reduced-density amorphous InGaZnO4 (ρ = 5.53 g cm⁻³), O atom (bonded to 1 In, 1 Ga and 2 Zn; 2.78 Å from the defect) at an O vacancy holding one H (charge -1; as H on metal; the missing O was bonded to 1 Ga and 3 Zn; nearest metals Zn at 2.0 Å, Ga at 2.2 Å, Zn at 2.5 Å, Zn at 2.5 Å and Zn at 2.7 Å) by r²SCAN (remark: such values missed their lab check; a learned potential made the glass; it may ionize in a larger cell; metals trap two of the electrons, and in HSE06 such forms are almost never as stable as charge +1) => oxygen-17 quadrupolar coupling C_Q 3.76 MHz, EFG asymmetry parameter η 0.73